| Formula | Symmetry | Case | Functional | Result | expt. |
|---|---|---|---|---|---|
| trigonal MgSb2Te4 | P-3m1 | - | r²SCAN+rVV10 | modulus of rigidity 10 GPa; Young's modulus 27 GPa | - |
| cubic Co-Hf-In compound Co2HfIn | Fm-3m | - | r²SCAN | largest site-resolved magnetic moment 1.38 μ_B; magnetic polarization J 0.00 T; absolute spin polarisation at the Fermi level 0.00 %; energy of the lowest non-ferromagnetic order relative to the ferromagnetic state -88 meV per magnetic atom | - |
| cubic Fe-Ni-Rh compound Fe8NiRh7 | Pm-3m | (210) surface | r²SCAN | surface energy γ 2.30 J/m2 | - |
| triclinic Cs8VAs14O3F | P1 | - | HSE | calculated band gap E_g 2.09 eV | - |
| triclinic MgReO3 (magnesium rhenium oxide) | P-1 | (213) surface | r²SCAN | surface energy γ 1.40 J/m2 | - |
| triclinic Au2Si3Bi | P-1 | - | r²SCAN | density 8.56 g/cm^3; energy above the lowest-energy combination of other phases 52 meV/atom; E_coh 3.81 eV/atom; D(E_F) 0.16 per eV per atom | - |
| FeGaAlRhO6 | Cm | - | r²SCAN+U | modulus of rigidity 75 GPa; Young's modulus 199 GPa | - |
| monoclinic Cr3O8 (chromium oxide) | C2/m | - | r²SCAN+U+rVV10 | density 3.45 g/cm^3; energy above the lowest-energy combination of other phases 99 meV/atom | - |
| rhombohedral SrMnZr2O6 (strontium manganese zirconium oxide) | R3 | - | r²SCAN+U | density 5.29 g/cm^3; energy above the lowest-energy combination of other phases 64 meV/atom | - |
| Sb2Te3 | Pbcn | - | HSE | calculated band gap E_g 0.33 eV | Sb2Te3 (tetradymite, R-3m): band gap = 0.3 eV (298 K) |
| monoclinic Na21MgZr12O35(NO2) | Pm | - | HSE | cell volume per atom 12.6 Å3/atom | - |
| LiMnAs | P4/nmm | (102) surface | r²SCAN+rVV10 | surface energy γ 0.85 J/m2 | - |